Crystal	Symmetry	Functional	Volume [A^3/atom]
intermetallic Hf₃Zr₃GaBi₂	P6̄2m	r2SCAN	22.4
LaMnIn5	P4/mmm	r2SCAN	25.2
BaAg10In2	Fmmm	r2SCAN	20.6
intermetallic Y₃Ir₃Ga	Cmcm	r2SCAN	20.6
barium calcium iron oxide BaCaFe₄O₇	Cc	r2SCAN+U	14.0
Ag3SbCl8	C222	r2SCAN+rVV10	26.3
Ac₂GeBr₂	R3̄m	r2SCAN+rVV10	36.7
Cs₃PO₃F₂	Fmm2	r2SCAN	21.6